Relaxed structures from a DFT study of interstitial O near the interface of Hf0.5Zr0.5O2/SiO2 on Si(001)

They can include metastable forms and reference structures, such as a clean host or a free molecule. Learned potentials proposed many of the starting structures, and made any amorphous part.

A periodic cell (H4Hf17O131Si122Zr16), relaxed in r2SCAN:
290
Lattice="10.8885 0 0 0 10.8885 0 1.0861 -0.355 38.0228" pbc="T T T"
O 2.843 2.747 0.134
O 8.328 8.118 0.191
Si 4.027 3.868 0.277
Si 9.464 9.285 0.259
Si 1.572 1.76 0.407
Si 2.014 7.068 0.377
Si 4.106 9.416 0.421
Si 7.562 1.869 0.536
Si 7.208 6.98 0.5
Si 9.281 3.689 0.651
Si 0.247 8.167 1.542
Si 2.822 0.081 1.608
Si 5.693 2.8 1.63
Si 8.488 0.058 1.693
Si 3.035 5.477 1.72
Si 5.638 8.215 1.736
Si 0.12 2.763 1.909
Si 8.303 5.425 1.851
Si 4.285 1.4 2.964
Si 9.797 6.829 3.019
Si 1.539 9.549 2.999
Si 7.046 9.598 3.034
Si 1.583 4.174 3.089
Si 4.354 6.817 3.126
Si 9.782 1.292 3.214
Si 6.925 4.105 3.171
Si 5.636 0.044 4.378
Si 2.953 2.757 4.385
Si 0.226 5.508 4.449
Si 2.922 8.204 4.386
Si 8.414 8.202 4.377
Si 8.354 2.715 4.453
Si 5.653 5.484 4.542
Si 0.268 10.844 4.506
Si 1.62 1.39 5.791
Si 6.984 1.375 5.792
Si 4.264 4.1 5.817
Si 9.741 4.107 5.781
Si 1.579 6.863 5.791
Si 7.068 6.858 5.806
Si 9.744 9.518 5.815
Si 4.294 9.56 5.763
Si 8.368 0.015 7.128
Si 0.224 2.744 7.138
Si 2.918 5.489 7.146
Si 5.669 8.208 7.143
Si 2.96 0.034 7.165
Si 5.646 2.745 7.152
Si 8.4 5.468 7.169
Si 0.214 8.173 7.176
Si 4.321 1.394 8.535
Si 9.725 1.379 8.487
Si 1.569 4.131 8.503
Si 7.009 4.1 8.508
Si 4.303 6.826 8.502
Si 9.752 6.821 8.55
Si 1.579 9.545 8.509
Si 7.034 9.561 8.516
Si 11.064 -0.005 9.842
Si 2.96 2.799 9.85
Si 5.7 0.04 9.881
Si 8.357 2.725 9.865
Si 5.656 5.462 9.873
Si 11.104 5.456 9.899
Si 2.958 8.196 9.868
Si 8.374 8.191 9.891
Si 1.567 1.395 11.09
Si 9.69 4.098 11.214
Si 1.591 6.836 11.232
Si 6.996 6.83 11.239
Si 4.359 9.551 11.212
Si 7.034 1.375 11.3
Si 4.324 4.12 11.286
Si 9.713 9.552 11.281
Si 2.971 0.099 12.419
Si 11.066 2.669 12.453
Si 2.97 5.529 12.62
Si 8.344 5.474 12.595
Si 5.685 8.197 12.646
Si 11.115 8.188 12.595
Si 8.335 -0.023 12.713
Si 5.684 2.744 12.675
Si 1.536 4.055 13.73
Si 1.673 9.621 13.766
Si 4.286 1.324 13.948
Si 9.789 1.339 13.95
Si 9.738 6.829 13.951
Si 7.017 4.134 14.053
Si 4.258 6.934 14.062
Si 7.005 9.497 14.171
Si 2.631 2.529 15.084
Si 10.945 5.197 15.093
Si 0.563 0.197 15.187
Si 8.733 2.982 15.215
Si 3.283 8.786 15.242
Si 5.851 5.782 15.332
Si 5.099 10.414 15.261
Si 8.243 7.862 15.475
O 1.574 1.404 15.631
O 9.852 4.097 15.703
O 7.062 6.78 15.789
H 0.851 5.827 16.17
O 3.067 3.34 16.424
O 8.181 2.207 16.545
O 11.206 10.262 16.589
H 5.374 -0.04 16.662
O 5.099 5.435 16.737
O 2.493 8.66 16.707
O 8.915 8.126 16.96
Si 1.29 9.373 17.558
O 6.479 3.593 17.903
Si 7.855 2.749 18.036
Si 2.589 3.396 17.969
O 10.025 5.935 17.985
O 1.064 3.993 18.075
Si 5.304 4.678 18.14
Si 9.785 7.526 18.203
O 11.227 8.259 18.245
O 9.223 3.498 18.53
O 2.667 1.914 18.587
Si 10.503 4.522 18.644
O 3.821 4.226 18.654
O 1.976 10.27 18.717
O 7.429 1.549 19.005
O 5.924 5.61 19.311
Si 2.067 0.773 19.546
O 8.996 7.758 19.63
O 11.449 1.276 19.913
O 6.637 10.114 19.999
O 10.747 4.79 20.213
Si 7.515 0.58 20.282
O 9.111 0.275 20.448
Si 6.375 5.236 20.824
O 2.936 0.606 20.894
Si 10.374 1.044 21.071
O 7.83 4.597 21.086
Si 9.204 8.031 21.222
Hf 5.992 8.838 21.335
O 5.295 4.184 21.465
O 6.361 6.71 21.523
O 10.398 8.984 21.545
O 7.074 1.239 21.68
O 3.268 5.776 21.7
Zr 9.734 4.498 21.825
O 10.024 2.435 21.901
O 4.14 8.26 21.93
O 7.867 8.624 22.045
O 9.346 6.636 22.096
O 2.863 3.159 22.192
Si 3.901 4.382 22.228
O 1.546 7.689 22.189
O 11.011 0.3 22.368
Si 3.018 7.197 22.413
O 5.392 10.308 22.606
Hf 3.157 1.061 22.804
Zr 0.681 9.241 23.141
O 11.312 4.814 23.168
O 2.57 9.989 23.308
Zr 7.593 6.667 23.361
Hf 6.582 0.876 23.573
O 4.9 1.969 23.614
O 1.595 1.829 23.76
O 6.466 5.039 23.846
O 3.846 4.609 23.887
Hf 10.433 1.563 23.975
O 8.412 1.989 24.03
O 8.865 4.892 23.956
O 3.341 7.211 24.086
O 5.877 7.637 24.087
Hf 1.854 3.839 24.206
Zr 4.43 9.218 24.163
O 11.479 7.845 24.718
Zr 10.437 6.036 24.778
O 8.733 7.481 24.832
O 10.624 10.648 24.789
O 6.252 10.166 24.92
Hf 5.037 5.947 25.02
O 3.716 0.339 25.109
Zr 7.519 3.636 25.056
O 10.991 3.092 25.292
O 1.399 5.483 25.505
O 6.582 1.693 25.583
Zr 4.542 2.225 25.789
O 2.699 3.028 25.948
O 5.591 4.045 25.962
Hf 2.151 7.325 26.063
O 3.709 8.771 26.084
O 6.71 6.283 26.352
O 3.772 6.05 26.562
O 8.625 9.756 26.583
O 9.785 6 26.657
Zr 6.821 -0.246 26.808
Hf 8.302 7.592 26.835
Hf 10.527 10.448 26.837
O 1.458 0.793 26.913
O 1.264 9.127 26.928
O 7.998 3.754 26.963
Zr 3.021 10.477 26.967
O 9.931 1.478 27.107
Hf 0.919 2.731 27.195
O 4.717 0.877 27.403
O 6.517 8.792 27.62
Zr 6.491 4.928 27.931
O 1.883 6.871 28.103
O 9.952 7.926 28.107
O 7.288 1.136 28.242
O 10.391 3.927 28.256
O 2.235 3.757 28.389
Hf 8.877 2.513 28.457
O 4.896 3.637 28.462
Zr 3.345 5.468 28.555
O 8.015 6.181 28.598
Hf 9.947 5.864 28.821
O 5.206 6.393 28.916
O 10.6 10.34 28.932
O 2.763 9.704 28.954
Zr 11.702 8.517 29.055
Zr 5.605 1.88 29.261
O 0.898 1.862 29.427
O 7.281 3.468 29.465
Hf 5.776 8.318 29.456
O 5.414 10.456 29.714
O 3.723 1.489 29.955
O 11.064 6.927 30.201
Hf 2.341 2.944 30.277
O 9.244 1.885 30.352
O 2.913 5.076 30.453
O 7.376 8.182 30.461
Hf 3.615 10.352 30.591
Zr 10.874 0.488 30.671
O 9.522 4.693 30.774
O 4.411 8.453 30.962
O 0.885 9.36 30.98
O 5.814 2.531 31.318
Zr 7.897 3.25 31.483
O 1.96 0.86 31.69
O 1.016 3.684 31.699
Si 10.548 4.514 31.998
Si 7.698 8.404 32.027
O 3.459 3.342 32.17
O 7.067 4.964 32.154
Hf 11.151 7.858 32.224
O 2.381 7.201 32.326
O 9.161 7.854 32.302
O 9.859 0.116 32.389
O 7.446 9.956 32.384
Si 4.812 2.593 32.603
Zr 2.486 5.164 32.556
O 7.76 1.703 32.712
O 11.198 5.806 32.705
O 3.214 9.827 32.755
O 6.491 7.604 32.862
Si 8.377 0.248 33.013
O 4.277 1.099 32.977
Hf 4.046 7.944 33.023
Si 2.758 0.463 33.075
O 9.709 3.605 33.094
O 4.721 5.946 33.053
Si 6.367 5.951 33.19
O 5.424 3.323 33.928
O 11.209 8.699 34.02
O 1.963 0.73 34.419
O 2.413 5.22 34.519
O 8.219 0.07 34.635
O 7.182 5.833 34.602
Si 9.97 3.421 34.746
O 3.382 7.647 34.885
O 11.488 2.823 34.995
O 8.762 2.528 35.301
O 9.65 4.908 35.325
O 9.255 7.464 35.328
O 3.461 2.557 35.4
Si 1.934 1.953 35.502
Si 5.088 2.813 35.458
Si 8.488 6.055 35.548
Si 2.436 6.48 35.535
Si 10.752 8.139 35.453
Si 7.789 1.262 35.639
O 6.177 1.588 35.619
O 11.801 6.967 35.85
O 5.42 3.831 36.691
O 10.806 9.236 36.679
H 10.867 4.724 36.927
O 1.831 1.304 36.986
O 2.899 5.927 36.988
O 8.178 0.83 37.135
O 7.914 5.967 37.066
H 5.844 9.63 37.233
O 11.197 3.935 37.374
O 4.112 7.923 37.97

A periodic cell (H4Hf17O131Si122Zr16), relaxed in HSE06:
290
Lattice="10.8885 0 0 0 10.8885 0 1.0861 -0.355 38.0228" pbc="T T T"
O 2.91 2.706 0.214
O 8.376 8.108 0.238
Si 4.105 3.813 0.309
Si 9.504 9.278 0.275
Si 2.059 7.082 0.376
Si 1.712 1.645 0.525
Si 7.237 6.993 0.539
Si 4.179 9.393 0.477
Si 7.595 1.843 0.563
Si 9.263 3.606 0.614
Si 0.299 8.168 1.557
Si 2.933 0.026 1.729
Si 8.526 0.035 1.71
Si 5.746 2.771 1.683
Si 3.085 5.465 1.695
Si 8.363 5.391 1.813
Si 5.691 8.202 1.805
Si 0.169 2.751 1.854
Si 4.362 1.384 3.039
Si 9.84 6.807 3.007
Si 1.577 9.52 3.049
Si 1.623 4.161 3.063
Si 4.381 6.792 3.144
Si 7.095 9.595 3.076
Si 9.829 1.301 3.198
Si 6.985 4.111 3.179
Si 5.7 0.029 4.433
Si 2.984 2.752 4.393
Si 0.269 5.489 4.44
Si 2.959 8.174 4.416
Si 8.462 8.177 4.384
Si 0.298 -0.042 4.512
Si 8.402 2.709 4.454
Si 5.691 5.467 4.55
Si 1.655 1.382 5.798
Si 7.043 1.373 5.815
Si 4.3 4.087 5.825
Si 9.786 4.097 5.782
Si 1.611 6.837 5.804
Si 7.105 6.845 5.812
Si 4.333 9.54 5.783
Si 9.784 9.505 5.817
Si 8.414 0.001 7.139
Si 0.261 2.733 7.143
Si 2.995 0.021 7.169
Si 5.683 2.734 7.158
Si 2.955 5.472 7.156
Si 8.439 5.454 7.168
Si 0.251 8.16 7.178
Si 5.709 8.191 7.154
Si 4.354 1.382 8.537
Si 9.765 1.368 8.493
Si 1.603 4.117 8.508
Si 7.043 4.09 8.509
Si 4.337 6.813 8.508
Si 9.784 6.811 8.548
Si 1.613 9.533 8.51
Si 7.07 9.551 8.519
Si 11.099 -0.019 9.842
Si 5.732 0.028 9.88
Si 8.387 2.712 9.863
Si 2.993 2.785 9.85
Si 5.688 5.448 9.873
Si 11.136 5.445 9.895
Si 2.991 8.185 9.868
Si 8.406 8.179 9.889
Si 1.599 1.383 11.087
Si 9.719 4.09 11.206
Si 1.62 6.825 11.225
Si 7.023 6.821 11.233
Si 4.39 9.542 11.21
Si 7.062 1.364 11.296
Si 4.353 4.109 11.283
Si 9.743 9.54 11.276
Si 3.003 0.09 12.414
Si 11.091 2.657 12.441
Si 2.999 5.52 12.612
Si 8.371 5.466 12.583
Si 5.712 8.184 12.639
Si 11.142 8.174 12.586
Si 8.361 -0.038 12.702
Si 5.709 2.732 12.667
Si 1.558 4.047 13.713
Si 1.7 9.609 13.75
Si 4.31 1.318 13.944
Si 9.809 1.329 13.936
Si 9.759 6.82 13.941
Si 7.041 4.129 14.034
Si 4.283 6.927 14.056
Si 7.03 9.483 14.158
Si 2.645 2.522 15.072
Si 10.96 5.182 15.074
Si 0.584 0.186 15.162
Si 8.747 2.971 15.197
Si 3.307 8.781 15.228
Si 5.125 10.402 15.243
Si 5.877 5.772 15.321
Si 8.263 7.852 15.469
O 1.591 1.391 15.597
O 9.867 4.084 15.672
O 7.085 6.771 15.771
H 0.856 5.802 16.163
O 3.046 3.335 16.418
O 8.186 2.206 16.527
H 5.407 -0.063 16.643
O 11.228 10.254 16.562
O 5.132 5.415 16.725
O 2.519 8.668 16.695
O 8.929 8.117 16.954
Si 1.309 9.375 17.54
O 6.473 3.56 17.903
Si 7.86 2.736 18.02
Si 2.58 3.399 17.964
O 10.043 5.943 17.995
O 1.064 4.008 18.091
Si 5.311 4.657 18.131
Si 9.803 7.532 18.2
O 11.244 8.263 18.224
O 9.216 3.509 18.502
O 2.645 1.922 18.588
O 3.823 4.222 18.632
Si 10.497 4.524 18.65
O 1.979 10.278 18.701
O 7.459 1.531 18.992
O 5.928 5.579 19.31
Si 2.05 0.776 19.538
O 9.026 7.774 19.631
O 11.427 1.258 19.906
O 6.626 10.114 19.995
O 10.703 4.765 20.225
Si 7.506 0.575 20.28
O 9.096 0.269 20.478
Si 6.346 5.223 20.834
O 2.913 0.617 20.887
Si 10.366 1.04 21.078
O 7.793 4.584 21.123
Si 9.185 8.019 21.231
Hf 5.968 8.831 21.321
O 5.25 4.192 21.472
O 6.326 6.699 21.52
O 10.352 8.978 21.615
O 7.044 1.239 21.668
O 3.229 5.788 21.715
Zr 9.699 4.493 21.836
O 10.01 2.43 21.907
O 4.122 8.264 21.934
O 7.833 8.594 22.03
O 9.307 6.617 22.089
O 2.823 3.177 22.203
Si 3.861 4.394 22.238
O 1.531 7.718 22.194
O 11.019 0.306 22.368
Si 2.995 7.214 22.42
O 5.402 10.282 22.613
Hf 3.106 1.073 22.8
O 11.254 4.812 23.185
Zr 0.67 9.254 23.158
O 2.564 9.996 23.31
Zr 7.555 6.663 23.354
Hf 6.553 0.883 23.562
O 4.856 1.953 23.6
O 1.562 1.85 23.764
O 3.812 4.617 23.894
O 6.433 5.048 23.862
Hf 10.407 1.578 23.973
O 8.379 2.008 24.032
O 8.824 4.903 23.964
O 3.317 7.226 24.091
O 5.849 7.637 24.09
Hf 1.814 3.854 24.224
Zr 4.414 9.225 24.164
O 11.443 7.855 24.714
O 10.593 -0.227 24.781
Zr 10.394 6.053 24.774
O 8.691 7.475 24.819
O 6.205 10.19 24.935
Hf 5.003 5.952 25.033
O 3.679 0.354 25.117
Zr 7.476 3.647 25.058
O 10.968 3.087 25.304
O 1.351 5.504 25.499
O 6.539 1.714 25.562
Zr 4.502 2.224 25.764
O 2.672 3.038 25.954
O 5.555 4.049 25.969
Hf 2.121 7.335 26.069
O 3.668 8.793 26.072
O 6.662 6.299 26.362
O 9.744 6.019 26.644
O 3.73 6.055 26.574
O 8.585 9.776 26.575
Zr 6.795 -0.226 26.806
Hf 8.266 7.602 26.826
Hf 10.498 10.46 26.828
O 1.422 0.796 26.905
O 1.235 9.137 26.924
O 7.95 3.778 26.957
Zr 2.984 10.492 26.958
O 9.899 1.485 27.118
Hf 0.894 2.736 27.215
O 4.665 0.92 27.395
O 6.483 8.824 27.609
Zr 6.452 4.949 27.927
O 1.869 6.892 28.112
O 9.926 7.936 28.089
O 7.226 1.168 28.23
O 10.352 3.941 28.243
Hf 8.832 2.533 28.442
O 2.203 3.776 28.408
O 4.864 3.682 28.486
Zr 3.314 5.479 28.574
O 7.975 6.204 28.583
Hf 9.909 5.881 28.808
O 5.17 6.409 28.914
O 2.721 9.735 28.937
O 10.574 10.344 28.914
Zr 11.669 8.528 29.042
Zr 5.551 1.915 29.249
O 0.879 1.875 29.421
Hf 5.748 8.342 29.444
O 7.237 3.484 29.459
O 5.369 10.475 29.688
O 3.688 1.521 29.969
O 11.022 6.949 30.183
O 9.223 1.909 30.323
Hf 2.296 2.965 30.305
O 7.356 8.263 30.443
O 2.864 5.066 30.468
Zr 10.839 0.498 30.633
Hf 3.584 10.372 30.569
O 9.48 4.716 30.746
O 4.37 8.47 30.929
O 11.733 9.369 30.952
O 5.767 2.556 31.317
Zr 7.842 3.265 31.46
O 1.896 0.879 31.706
O 0.944 3.689 31.733
Si 10.482 4.547 31.988
Si 7.667 8.418 32.016
O 3.428 3.365 32.221
O 7.03 4.953 32.212
Hf 11.108 7.88 32.212
O 9.835 0.088 32.32
O 2.333 7.201 32.317
O 9.117 7.841 32.286
O 7.42 9.946 32.454
O 7.751 1.681 32.624
Si 4.78 2.59 32.616
Zr 2.427 5.172 32.575
O 11.151 5.825 32.694
O 3.174 9.826 32.701
O 6.433 7.61 32.796
O 4.228 1.091 32.939
Si 8.383 0.255 32.985
O 4.676 5.956 33.045
Hf 4.004 7.947 32.993
Si 2.719 0.449 33.058
O 9.546 3.698 33.061
Si 6.314 5.979 33.191
O 5.458 3.224 33.96
O 11.141 8.725 34.008
O 1.991 0.634 34.458
O 2.411 5.283 34.511
O 8.33 0.148 34.617
O 7.068 5.967 34.637
Si 9.514 3.523 34.715
O 3.362 7.701 34.868
O 10.696 2.479 35.222
O 8.211 2.732 35.172
O 9.46 4.99 35.331
O 1.144 2.965 35.366
O 9.201 7.548 35.365
O 3.627 2.375 35.501
Si 5.205 2.686 35.492
Si 2.416 6.539 35.525
Si 10.72 8.179 35.455
Si 7.736 1.245 35.631
Si 8.37 6.182 35.588
O 6.108 1.34 35.658
Si 2.192 1.7 35.659
O 11.783 7.017 35.822
O 5.556 3.696 36.723
O 10.807 9.253 36.7
O 2.89 5.99 36.977
O 8.287 0.924 37.095
O 2.083 0.963 37.086
O 7.81 6.096 37.104
H 10.799 3.7 37.305
H 5.918 9.64 37.308
O 4.177 7.926 37.998
